Formula; Symmetry; Functional; Remark; Result
trigonal C₃Mo₂Ta₄; P3m1, no. 156; HSE06; without LO-TO splitting; ω_max(Γ) 685 cm-1
orthorhombic CuLi₂S₂Se₂Ta; Fmm2, no. 42; PBEsol; doubtful; harmonic average of the effective mass of holes over crystal directions 1.108 m₀